Calculations on the Ni$_2$Fe$_3$ (100) surface (#53) (6.0 Å thick) with LDA yield a total magnetic moment per atom of 1.91 μB/atom.